First-principles data

Compound  Symmetry  Theory  Result
Gd₂Zn(SO₄)₂(TeO₃)₂  #2  r²SCAN  absolute value of the nuclear quadrupole coupling constant of sulfur 3.05 MHz; highest ν_NQR(S) 1.63 MHz
CuPdTeO₆  #15  r²SCAN  bulk modulus divided by modulus of rigidity 2.40; longitudinal wave speed cL 5.48 km s⁻¹; speed of sound (transverse waves) 2.83 km s⁻¹; average elastic wave velocity vm 3.17 km s⁻¹; Debye temperature 423 K; minimum lattice thermal conductivity κ_min 1.2 W/(m K)